Calculations on the (11-20) surface plane of Ag4CuIn3 (P3m1, #156) (film 4.6 angstroms in thickness) with PBEsol yield a work function of 4.46 eV.
With PBEsol, we obtain for a (100)-oriented film of Hf2In5 (thickness ≈ 10 Å, Mg substituted for the outermost In) a work function of 3.70 eV.
Calculations on the (100) surface plane of Fe7Si (I4/mmm, #139) (film 3.9 angstroms in thickness) with PBEsol yield a work function of 4.94 eV.
Calculations on the (110) surface plane of MgSc3Pd2 (P4/mmm, #123) (film 7.1 angstroms in thickness) with HSE06 yield a work function of 3.58 eV.
With HISS, we obtain for the (100) surface plane of CoPdNi (C2/m, #12) (film 15.9 angstroms in thickness) a work function of 4.38 eV.
With HSE06, we obtain for a (100) film of Ta4Ga2C (about 7 Å thick (on the ordered crystal's own axes)) a work function of 4.39 eV.
Calculations on the (001) surface of Pd2Al (Pnma) (15.6 Å film) with mTASK yield a work function of 3.97 eV.
With optPBE-vdW, we obtain for the (10-10) surface plane of Au2Cu3In (P-62m, #189) (film 17.0 angstroms in thickness) a work function of 5.01 eV.